Crystal & Symmetry & System & measured & Method & Result \\
\hline
Ti₂HfBa₃O₉ & P4/mmm & - & - & LDA & mean electron effective mass 0.61 electron masses \\
Sn2Ge5Si & I-42m & - & - & PET-OMAD-S (machine-learned potential) & volume 25.1 Å³ per atom \\
FeS & P4/nmm & - & - & rev-vdW-DF2 & density of states within about 0.2 eV of the Fermi level 0.527 states/eV per atom; mean Fermi velocity 3.122 10⁵ m/s \\
W₂Hf₂CaS₆ & P4/mmm & under 5 GPa pressure & - & PBEsol & lattice constant a 4.738 Å; lattice constant c 8.885 Å; density 7.966 g/cm³; mean distance to the nearest neighbour 2.475 Å; shortest distance from Ca to its first shell of neighbours 3.124 Å; longest distance from Ca to its first shell of neighbours 3.351 Å \\
MoReTe₄ & - & two-dimensional structure & - & PBE & density of states within about 0.2 eV of the Fermi level 0.365 states/eV per atom \\
Sn₆Mn₆Hf & P6/mmm & -1.5% (0001) biaxial strain & - & WC & net magnetic moment 1.02 μB per atom \\
zincblende AlSb & - & - & a = 6.1 Å (zinc blende), density 4.26 g/cm³ (300 K) & PBEsol & lattice constant a 6.160 Å; density 4.228 g/cm³; mean distance to the nearest neighbour 2.667 Å; shortest distance from Al to its first shell of neighbours 2.667 Å; longest distance from Al to its first shell of neighbours 2.667 Å \\
Zn₈S₂Se₃Te₃ & Pm & - & - & PET-MAD-S 1.6 (machine-learned potential) & lowest optical phonon at the zone centre (negative if imaginary) 39.64 cm⁻¹ \\
Al₂NiCo & Pmm2 & uniaxially strained by +1% along [001], zero transverse strain & - & PBE & mean distance to the nearest neighbour 2.461 Å; shortest distance from Al to its first shell of neighbours 2.452 Å; longest distance from Al to its first shell of neighbours 2.806 Å \\
CuSn₂ZnO₄ & P4mm & - & - & PBE & volume 16.4 Å³ per atom \\
Ag4NCl & P-6m2 & - & - & r2SCAN & density of states within about 0.2 eV of the Fermi level 0.213 states/eV per atom \\
B₂NP & P4̄m2 & - & - & PET-OMAD-S (machine-learned potential) & lowest optical phonon at the zone centre (negative if imaginary) 398.7 cm⁻¹ \\
CuAl & R3̄m & - & - & PBEsol & density of states within about 0.2 eV of the Fermi level 0.327 states/eV per atom; mean Fermi velocity 9.245 10⁵ m/s; Drude plasma energy (mean over directions) 8.359 eV; Drude plasma energy (in the basal plane) 8.717 eV; Drude plasma energy (along c) 7.592 eV; resistivity times mean free path, ρλ (mean over directions) 7.494 10⁻¹⁶ Ω m² \\
Ti₃TaSi₃Ge & Pm & shear strain of +1.2% between the [100] and [010] directions & - & MS2 & density of states within about 0.2 eV of the Fermi level 0.551 states/eV per atom \\
GaInN₂ & P4̄m2 & uniaxial strain ∥ [110]: +2% & - & PBE & energy relative to the unstrained cell 1.294 meV/atom; uniaxial stress, positive in tension 2.370 GPa \\
ZnO & P42/mnm & - & ZnO (P63mc): formation enthalpy -83.17 kcal/mol (powder, 298 K, inactive, BET 0.5 m2/g) & BLYP & formation energy -1.50 eV per atom \\